Computed values

formula; space group; system; functional; remark; ²⁷Al quadrupolar coupling constant [MHz]; Voronoi spin population of the atom [electrons]
wurtzite AlN; P63mc; Ag on Al's site, charge -1, spin 1/2, about C3v symmetry, nucleus: Al with 4 N at 1.84 to 1.91 Å, 4.97 Å from the atom with the most spin, mean of 3 alike; r2SCAN on HSE06 geometries; -; -3.26; 0.004
α-Al2O3; R-3c; Hf on Al's site next to Hf on Al's site, charge 0, spin 1, about Ci symmetry, nucleus: Al with 6 O at 1.83 to 1.99 Å, 2.9 Å from the atom with the most spin, mean of 2 alike; r2SCAN on HSE06 geometries; the ground state is unsure; 2.17; 0.003